DFT results

| Crystal | Method | Remark | Result |
|---|---|---|---|
| decomposition of surface-bound SiH2 to surface-bound SiH and hydrogen adatom on Ru(0001) | r²SCAN+rVV10//rev-vdW-DF2 | the same calculation in rev-vdW-DF2 missed its lab check | activation barrier relative to the adsorbed reactant 0.02 eV |
| SiO(a) → O(a) + Si(a) dissociation step on the Mo(110) facet | r²SCAN+rVV10//rev-vdW-DF2 | the same calculation in rev-vdW-DF2 missed its lab check | activation barrier relative to the adsorbed reactant 0.11 eV; TS energy vs. gas-phase reactant -3.68 eV |